With DFT-LDA, we obtain for a (100) surface slab of AgPd8 (~8 Å thick ({110} of the parent cubic lattice), outermost Pd replaced by Au) a D(E) averaged from about 0.2 eV below to about 0.2 eV above E_F of 1.028 states/eV per atom.

With r2SCAN+D3(BJ), we obtain for PdSc2Si2 [P4/mbm] a D(E) averaged from about 0.2 eV below to about 0.2 eV above E_F of 0.506 states/eV per atom.

With BEEF-vdW, we obtain for the (10-10) surface of Sc2AuAl3 [P63/mmc] (4.6 Å film) a D(E) averaged from about 0.2 eV below to about 0.2 eV above E_F of 1.089 states/eV per atom.

Calculations on the (110) surface of Co3Cu [P4/mmm] (8.7 Å film) with DFT-LDA yield a D(E) averaged from about 0.2 eV below to about 0.2 eV above E_F of 1.231 states/eV per atom, a spin polarization P close to the Fermi level of -74.72 % and a largest single-site spin moment (m_max) of 1.719 μ_B.

Calculations on the (001) surface of Ta2W [I4/mmm] (14.6 Å film) with GGA-PBEsol yield a D(E) averaged from about 0.2 eV below to about 0.2 eV above E_F of 0.831 states/eV per atom.

With GGA-PBEsol, we obtain for the (010) surface of Pd4Te [Fdd2] (13.2 Å film) a D(E) averaged from about 0.2 eV below to about 0.2 eV above E_F of 0.680 states/eV per atom.

Calculations on the (010) surface of NbPtAu [Cmcm] (14.9 Å film) with optB88-vdW yield a D(E) averaged from about 0.2 eV below to about 0.2 eV above E_F of 0.695 states/eV per atom.

Calculations on the (010) surface of RuCoCu2Al5 [Imm2] (18.5 Å film) with MS-PBEl yield a D(E) averaged from about 0.2 eV below to about 0.2 eV above E_F of 0.488 states/eV per atom, a spin polarization P close to the Fermi level of -1.31 % and a largest single-site spin moment (m_max) of 1.622 μ_B.

With r2SCAN meta-GGA, we obtain for a 2D form of SV2 [P4/nmm] (3-layer-thick film) a D(E) averaged from about 0.2 eV below to about 0.2 eV above E_F of 0.685 states/eV per atom.

Calculations on a P2PdW(11-20) slab [P6_3/mmc] (8.5 Å thick) with r2SCAN meta-GGA yield a D(E) averaged from about 0.2 eV below to about 0.2 eV above E_F of 0.444 states/eV per atom.

With r2SCAN meta-GGA, we obtain for a Nb3Ta4(0001) slab [R-3m] (19.8 Å thick) a D(E) averaged from about 0.2 eV below to about 0.2 eV above E_F of 1.233 states/eV per atom.

With OFR2, we obtain for La2SbO2 [I4/mmm] a D(E) averaged from about 0.2 eV below to about 0.2 eV above E_F of 0.180 states/eV per atom.

With GGA-PBEsol, we obtain for the (100) surface of YNiGe3 [Cmmm] (8.1 Å film) a D(E) averaged from about 0.2 eV below to about 0.2 eV above E_F of 0.503 states/eV per atom.

Calculations on the (10-10) surface of Ta3Nb3Pt2 [R32] (10.5 Å film) with vdW-DF3-opt2 yield a D(E) averaged from about 0.2 eV below to about 0.2 eV above E_F of 1.047 states/eV per atom.

Calculations on an Ag4Cu(110) slab [P4/mmm] (6.1 Å thick) with GGA-PBEsol yield a D(E) averaged from about 0.2 eV below to about 0.2 eV above E_F of 0.299 states/eV per atom.

With HSE06 hybrid DFT, we obtain for a BiCuZn(110) slab [F-43m] (10.9 Å thick) a D(E) averaged from about 0.2 eV below to about 0.2 eV above E_F of 0.288 states/eV per atom.

Calculations on PdRu3Si3Zr2 [Amm2] with WC yield a D(E) averaged from about 0.2 eV below to about 0.2 eV above E_F of 0.685 states/eV per atom.

Calculations on the (10-10) surface of SrIn5 [P6/mmm] (9.0 Å film) with HSEsol yield a D(E) averaged from about 0.2 eV below to about 0.2 eV above E_F of 0.366 states/eV per atom.

With HSE06 hybrid DFT, we obtain for the (110) surface of Mo4Rh5Zn [P4/mmm] (3.9 Å film) a D(E) averaged from about 0.2 eV below to about 0.2 eV above E_F of 0.753 states/eV per atom.

With r2SCAN meta-GGA, we obtain for an AsTiZr(100) slab [I4/mmm] (5.6 Å thick) a D(E) averaged from about 0.2 eV below to about 0.2 eV above E_F of 1.323 states/eV per atom.

Calculations on a Mg2PdSc(110) slab [F-43m] (7.1 Å thick) with r2SCAN meta-GGA yield a D(E) averaged from about 0.2 eV below to about 0.2 eV above E_F of 0.786 states/eV per atom.

With HSE06 hybrid DFT, we obtain for an Al4Co2NbRu3(110) slab [P4mm] (4.2 Å thick) a D(E) averaged from about 0.2 eV below to about 0.2 eV above E_F of 0.385 states/eV per atom, a spin polarization P close to the Fermi level of 12.57 % and a largest single-site spin moment (m_max) of 1.948 μ_B.

With optPBE-vdW, we obtain for a Ga2Mn2Sn(0001) slab [P-3m1] (9.9 Å thick) a D(E) averaged from about 0.2 eV below to about 0.2 eV above E_F of 0.859 states/eV per atom, a spin polarization P close to the Fermi level of -46.81 % and a largest single-site spin moment (m_max) of 3.166 μ_B.

With r2SCAN meta-GGA, we obtain for a Hf2Te(100) slab [C2/m] (15.1 Å thick) a D(E) averaged from about 0.2 eV below to about 0.2 eV above E_F of 0.652 states/eV per atom.

Calculations on the (10-10) surface of TiNi3Zn2 [P-3m1] (10.6 Å film) with BEEF-vdW yield a D(E) averaged from about 0.2 eV below to about 0.2 eV above E_F of 0.729 states/eV per atom.

Calculations on IrNb4Ti4 [I4/mmm] with DFT-LDA yield a D(E) averaged from about 0.2 eV below to about 0.2 eV above E_F of 1.479 states/eV per atom.

With r2SCAN meta-GGA, we obtain for an As2HfNi7(100) slab [I4/mmm] (7.4 Å thick) a D(E) averaged from about 0.2 eV below to about 0.2 eV above E_F of 0.738 states/eV per atom.

Calculations on the (100) surface of HfTi4C5 [C2/m] (8.9 Å film) with HSE06 hybrid DFT yield a D(E) averaged from about 0.2 eV below to about 0.2 eV above E_F of 0.375 states/eV per atom.

Calculations on FeIr4Zn [P4/mmm] with r2SCAN meta-GGA (remark: not the ground state) yield a D(E) averaged from about 0.2 eV below to about 0.2 eV above E_F of 0.885 states/eV per atom, a spin polarization P close to the Fermi level of -2.77 % and a largest single-site spin moment (m_max) of 3.132 μ_B.

With AM05, we obtain for a (001) surface slab of SbScV (roughly 13 angstroms thick, using the ordered phase's crystallographic axes, outermost scandium atoms replaced by zirconium) a D(E) averaged from about 0.2 eV below to about 0.2 eV above E_F of 0.848 states/eV per atom, a spin polarization P close to the Fermi level of 2.39 % and a largest single-site spin moment (m_max) of 0.326 μ_B.

Calculations on the (110) surface of Zr3Fe2Rh [P4/mmm] (9.0 Å film) with HSE06 hybrid DFT yield a D(E) averaged from about 0.2 eV below to about 0.2 eV above E_F of 0.454 states/eV per atom, a spin polarization P close to the Fermi level of 4.05 % and a largest single-site spin moment (m_max) of 2.779 μ_B.

With r2SCAN meta-GGA, we obtain for YAuBi2 [P4/nmm] a D(E) averaged from about 0.2 eV below to about 0.2 eV above E_F of 0.377 states/eV per atom.